Calculated properties

the dissociation step *CH3N(CH2)CH2C(CH2)O → *CH2C(CH2)O + *CH3NCH2 on the (111) facet of Cu was studied in rev-vdW-DF2, where its C-N distance in the transition state (breaking bond) equals 2.23 Å, its magnitude of the transition state's imaginary frequency (rigid slab) equals 293 cm-1, its net Bader charge on the adsorbate in the transition state equals -0.90 e and its zero-point correction to the forward barrier equals -0.15 eV.
the surface reaction CHNH2_ads → NH2_ads + CH_ads at the Ni/Si-terminated (111) surface of NiSi was studied in rev-vdW-DF2, where its C-N distance in the transition state (breaking bond) equals 2.18 Å, its magnitude of the transition state's imaginary frequency (rigid slab) equals 380 cm-1, its net Bader charge on the adsorbate in the transition state equals -1.77 e and its zero-point correction to the forward barrier equals -0.12 eV.
Within rev-vdW-DF2, the surface reaction CHNH_ads → CH_ads + NH_ads at the Al/Ni-terminated (110) surface of NiAl is found to have a C-N distance in the transition state (breaking bond) of 1.84 Å, a magnitude of the transition state's imaginary frequency (rigid slab) of 461 cm-1, a net Bader charge on the adsorbate in the transition state of -1.80 e and a zero-point correction to the forward barrier of -0.07 eV.
the loss of one N atom from adsorbed CH3C(CH2)(CH3)N to the Mo(110) surface, leaving CH3C(CH2)CH3* and N* was studied in rev-vdW-DF2, where its C-N distance in the transition state (breaking bond) equals 2.00 Å, its magnitude of the transition state's imaginary frequency (rigid slab) equals 383 cm-1, its net Bader charge on the adsorbate in the transition state equals -1.34 e and its zero-point correction to the forward barrier equals -0.08 eV.